Computed values

Task: estimate the rVV10 result for C$_6$H$_{16}$Cu$_2$N$_2$O$_{12}$ [P$\bar{1}$, #2].
Answer: computed bandgap 0.46 eV

Q: What does HSE03 give for AgScTeS [I2$_1$2$_1$2$_1$, #24]?
A: The computed smallest direct gap is 2.057 eV.

Q: What does r²SCAN give for IrCu$_{11}$ [P$\bar{6}$2m, #189]?
A: The mean atomic volume is 11.8 Å3/atom.

Q: What does r²SCAN give for Mg$_4$Zn$_3$O$_7$ [R$\bar{3}$m, #166] (-2% equibiaxial strain in (0001))?
A: The unit cell dimension a is 2.933 Å, the lattice parameter c is 51.83 Å, the volumetric mass density is 5.228 g/cc, the average nearest-neighbor distance ⟨d$_{NN}$⟩ is 2.086 Å, the shortest bond length from Zn to its first coordination sphere is 2.115 Å and the d$_{max}$ from Zn to its first coordination shell is 2.122 Å.